Simulation summary

A surface Al atom (bonded to 3 O, and to N of the adsorbate; 0.3 Å above the adsorbate-free surface's top heavy atom) beside intact adsorbed NMe3 on clean α-Al$_2$O$_3$(0001) surface (coverage 0.73 per nm²) was studied in r2SCAN ΔSCF on r2SCAN+rVV10 geometries, where its core-level Al 2p3/2 binding-energy shift (relative to the substrate's own line) equals -0.58 eV, its initial-state part of the Al 2p3/2 shift (relative to the substrate's own line) equals -0.87 eV and its final-state (screening) part of the Al 2p3/2 shift (relative to the substrate's own line) equals 0.29 eV. A surface Al atom (bonded to 6 Ru and 2 Al, and to F of the adsorbate; level with the adsorbate-free surface's top heavy atom; one of 2 alike) beside reacted NF3 (split into N (on Al and Ru) and 3 × F (on Al and Ru)) on clean RuAl(110) (coverage 1.00 per nm²) was studied in RPBE ΔSCF on r2SCAN+rVV10 geometries (remark: its lab check passed, but had no case like this; other products may be lower), where its core-level Al 2p3/2 binding-energy shift (relative to the substrate's own line) equals 0.63 eV. Within RPBE ΔSCF on r2SCAN+rVV10 geometries, a surface Al atom (bonded to 6 Ni and 2 Al, and to F of the adsorbate; 0.1 Å above the adsorbate-free surface's top heavy atom) beside reacted CF2 (split into CF (on Al and Ni) and F (on Al)) on clean NiAl(110) (coverage 1.08 per nm²) (remark: its lab check passed, but had no case like this; other products may be lower) is found to have a core-level Al 2p3/2 binding-energy shift (relative to the substrate's own line) of 0.47 eV. An Al atom (bonded to 3 C, and to 2 O of the surface) of intact adsorbed AlMe3 on hydroxylated ($\bar{1}$11) face of monoclinic-phase HfO$_2$ bearing 2.3 terminal and 2.3 bridging OH groups per square nanometer (coverage 0.76 per nm²) was studied in HSE06 ΔSCF on r2SCAN+rVV10 geometries (remark: not checked against measurements), where its core-level Al 2p3/2 binding-energy shift (relative to Al bonded to 3 C in gaseous AlMe3) equals -1.08 eV. An Al atom (in AlBr2; bonded to 2 Br, and to 3 N of the surface) of the adsorbed product of the step N-H* + AlBr3 → N-AlBr2* + HBr on AlN(10$\bar{1}$0) with coadsorbed NH$_2$ and H, one on each first-layer Al and N atom, respectively (coverage 1.08 per nm²) was studied in HSE06 ΔSCF on r2SCAN+rVV10 geometries (remark: its lab check passed, but had no case like this; the product may have lower forms), where its core-level Al 2p3/2 binding-energy shift (relative to the substrate's own line) equals 1.25 eV. Within PBEsol ΔSCF on r2SCAN+rVV10 geometries, an Al atom (bonded to 2 C and Cl, and to O of the surface) of intact adsorbed AlMe2Cl on Ru(0001)-(2×2) with 0.25 ML of O in hcp sites (coverage 0.99 per nm²) (remark: not checked against measurements) is found to have a core-level Al 2p3/2 binding-energy shift (relative to Al bonded to 2 C and Cl in gaseous AlMe2Cl, after adding the adsorbate-free surface's work function) of -2.30 eV. An Al atom (bonded to 2 C and Cl, and to O of the surface) of intact adsorbed AlMe2Cl on hydroxylated MgO(111), with 13.1 bridging OH per nm² (coverage 1.09 per nm²) was studied in HSE06 ΔSCF on r2SCAN+rVV10 geometries (remark: not checked against measurements), where its core-level Al 2p3/2 binding-energy shift (relative to Al bonded to 2 C and Cl in gaseous AlMe2Cl) equals -4.03 eV. An Al atom (bonded to 3 C, and to O of the surface) of intact adsorbed Al(iBu)3 on α-cristobalite SiO$_2$(101) slab with single (Q3) silanols at a coverage of 4.9 nm⁻² (coverage 0.61 per nm²) was studied in r2SCAN ΔSCF on r2SCAN+rVV10 geometries (remark: not checked against measurements), where its core-level Al 2p3/2 binding-energy shift (relative to Al bonded to 3 C in gaseous Al(iBu)3) equals -1.03 eV, its initial-state part of the Al 2p3/2 shift (relative to Al bonded to 3 C in gaseous Al(iBu)3) equals -0.37 eV and its final-state (screening) part of the Al 2p3/2 shift (relative to Al bonded to 3 C in gaseous Al(iBu)3) equals -0.66 eV. An Al atom (bonded to 3 C, and to N of the surface) of intact adsorbed AlEt3 on (0001) surface of β-Si$_3$N$_4$ with NH$_2$ and NH coverages of 6.0 and 6.0 nm⁻² (coverage 0.67 per nm²) was studied in HSE06 ΔSCF on r2SCAN+rVV10 geometries (remark: not checked against measurements), where its core-level Al 2p3/2 binding-energy shift (relative to Al bonded to 3 C in gaseous AlEt3) equals -3.18 eV.